Simulation summary

According to PBE, Ca₄Cu₂PbBi (R3̄m) (constrained to the Ca₄Ag₂PbBi lattice) has an avg. NN distance rNN of 3.180 Å and a mean Cu-site bond distance (CN = 14) of 3.536 Å.
At the PBEsol level, Co₆ZrSiGe₅ (P6̄m2) (under uniaxial strain of +1.5% in the [11̄00] direction, other dimensions fixed) shows an avg. NN distance rNN of 2.408 Å, a shortest Zr–neighbor distance in the first coordination shell of 2.611 Å and a longest Zr bond length in the first coordination shell of 3.179 Å.
According to PBE, a two-dimensional crystal of Nb₃Se₄ has an avg. NN distance rNN of 2.632 Å, a height difference Δz between the highest and lowest atoms of 11.28 Å, a lattice constant a of 3.319 Å and a mean Nb-site bond distance (CN = 6) of 2.685 Å.
According to r2SCAN, Al₂Pt (I4/mcm) (constrained to the Al₂Cu lattice) has an avg. NN distance rNN of 2.512 Å and a mean Pt-site bond distance (CN = 10) of 2.533 Å.
At the PBE level, Tl2Ba2CuO6 (I4/mmm) (+3% biaxial strain in the (100) plane, other dimensions held) shows an avg. NN distance rNN of 2.154 Å, a shortest O–neighbor distance in the first coordination shell of 1.952 Å and a longest O bond length in the first coordination shell of 2.067 Å.
According to PBE, TiHfCN (P4/mmm) (+1.5% biaxial strain in the (001) plane, other dimensions held) has an avg. NN distance rNN of 2.252 Å, a shortest Ti–neighbor distance in the first coordination shell of 2.252 Å and a longest Ti bond length in the first coordination shell of 2.252 Å.
At the r2SCAN level, CaAgGe (P-62m) (+1.5% biaxial strain in the (0001) plane, other dimensions held) shows an avg. NN distance rNN of 2.887 Å, a shortest Ag–neighbor distance in the first coordination shell of 2.791 Å and a longest Ag bond length in the first coordination shell of 3.472 Å.
At the PBE level, NaLiAl₂Se₄ (P4/mmm) (constrained to the NaLiSc₂Se₄ lattice) shows an avg. NN distance rNN of 2.695 Å and a mean Al-site bond distance (CN = 6) of 2.770 Å.
At the PBE level, BaTiO₂ (R3m) (constrained to the BaHfO₂ lattice) shows an avg. NN distance rNN of 2.117 Å and a mean Ti-site bond distance (CN = 4) of 2.068 Å.
At the PBE level, Cu3Au-type PtCu₃ (constrained to the PtNi₃ lattice) shows an avg. NN distance rNN of 2.584 Å and a mean Cu-site bond distance (CN = 12) of 2.584 Å.
According to PBEsol, C₃Si (P3m1) (applied [0001]–[11̄00] shear of +3.6%) has an avg. NN distance rNN of 1.640 Å, a shortest Si–neighbor distance in the first coordination shell of 1.776 Å and a longest Si bond length in the first coordination shell of 1.904 Å.
At the PBE+D3(BJ) level, ZrPtS₂Se₂ (P3̄m1) (applied [11̄00]–[112̄0] shear of +2.25%) shows an avg. NN distance rNN of 2.525 Å, a shortest Se–neighbor distance in the first coordination shell of 2.484 Å and a longest Se bond length in the first coordination shell of 2.682 Å.
At the rev-vdW-DF2 level, CdZnPBr (R3m) (constrained to the MnZnPBr lattice) shows an avg. NN distance rNN of 2.581 Å and a mean Cd-site bond distance (CN = 9) of 2.959 Å.
According to LDA, Li2TaNbO6 (R-3) (+2.4% uniaxial strain along [0001], other dimensions held) has an avg. NN distance rNN of 1.975 Å, a shortest Nb–neighbor distance in the first coordination shell of 1.977 Å and a longest Nb bond length in the first coordination shell of 1.977 Å.
At the PBEsol level, Ti2PdNiSi4 (Pm) (+4.5% shear strain between [010] and [001]) shows an avg. NN distance rNN of 2.359 Å, a shortest Si–neighbor distance in the first coordination shell of 2.269 Å and a longest Si bond length in the first coordination shell of 3.039 Å.
According to rev-vdW-DF2, a two-dimensional crystal of SnCdSeTe has an avg. NN distance rNN of 2.883 Å, a height difference Δz between the highest and lowest atoms of 9.465 Å, a lattice constant a of 4.232 Å, a b-axis length of 4.234 Å and a mean Cd-site bond distance (CN = 3) of 2.921 Å.
According to PBE, a sheet of ZrSeTe (-2% biaxial strain in its plane) has an avg. NN distance rNN of 2.755 Å, a height difference Δz between the highest and lowest atoms of 3.448 Å, a shortest Zr–neighbor distance in the first coordination shell of 2.673 Å and a longest Zr bond length in the first coordination shell of 2.918 Å.
According to PBE, WMoCo6 (P-6m2) (+3% uniaxial strain along [11-20], other dimensions held) has an avg. NN distance rNN of 2.514 Å, a shortest Co–neighbor distance in the first coordination shell of 2.498 Å and a longest Co bond length in the first coordination shell of 2.713 Å.
At the PBE level, W₃Ta (P2/m) (constrained to the W₃Mo lattice) shows an avg. NN distance rNN of 2.748 Å and a mean Ta-site bond distance (CN = 8) of 2.758 Å.
At the PBE+D3(BJ) level, W₄SSe₇ (Pm) (applied [010]–[001] shear of +1.2%) shows an avg. NN distance rNN of 2.503 Å, a shortest Se–neighbor distance in the first coordination shell of 2.531 Å and a longest Se bond length in the first coordination shell of 2.543 Å.
At the r2SCAN level, GeC₃O₈ (C2) (under uniaxial strain of +3% in the [100] direction, other dimensions fixed) shows an avg. NN distance rNN of 1.404 Å, a shortest C–neighbor distance in the first coordination shell of 1.364 Å and a longest C bond length in the first coordination shell of 1.482 Å.
According to PBEsol, KBiF₄ (Cmmm) (constrained to the AgBiF₄ lattice) has an avg. NN distance rNN of 2.256 Å and a mean K-site bond distance (CN = 6) of 2.465 Å.
According to rev-vdW-DF2, GeBi₄Te₇ (P3̄m1) (applied [11̄00]–[0001] shear of +6.75%) has an avg. NN distance rNN of 3.038 Å, a shortest Ge–neighbor distance in the first coordination shell of 2.961 Å and a longest Ge bond length in the first coordination shell of 3.039 Å.
According to PBE, titanium monoboride (TiB) (Pnma) (applied [100]–[001] shear of +2.25%) has an avg. NN distance rNN of 2.079 Å, a shortest B–neighbor distance in the first coordination shell of 1.810 Å and a longest B bond length in the first coordination shell of 1.812 Å.